Computed values

crystal & space group & functional & valence-band separation Ev1 − Ev2 [eV] \\
\hline
Na3Ho2ScTe6 & C2/m & r2SCAN+rVV10 & 0.00 \\
trigonal KGaHfCl6 & P-31c & r2SCAN+rVV10 & 0.37 \\
orthorhombic Ba2YScTe5 & Cmc2_1 & r2SCAN+rVV10 & 0.13 \\
triclinic Cs2Sn2Se3 & P-1 & r2SCAN+rVV10 & 0.62 \\
monoclinic SrCa2SnTe4 & P2/m & r2SCAN+rVV10 & 0.54 \\
triclinic Ba6Nb2O11 & P1 & r2SCAN meta-GGA & 0.00 \\
YAgW2O8 & P-1 & r2SCAN meta-GGA & 1.16 \\
rhombohedral PmCl2F & R3m & r2SCAN+rVV10 & 0.40 \\
rhombohedral Tl2ZrBr6 & R-3 & r2SCAN+rVV10 & 0.10 \\
Ba2LaSbO6 & Fm-3m & r2SCAN meta-GGA & 0.00 \\
monoclinic C10H14O3S2 & P2_1 & r2SCAN+rVV10 & 0.00 \\
rhombohedral PbTiO3 & R-3 & r2SCAN meta-GGA & 1.12 \\